compound	space group	functional	net magnetization [T]	spin polarization at the Fermi level [%]
Cs<sub>4</sub>NaNp<sub>3</sub>Se<sub>8</sub>	R-3m	r2SCAN+rVV10	0.22	100
Sc<sub>2</sub>S	Pnma	r2SCAN	0.088	6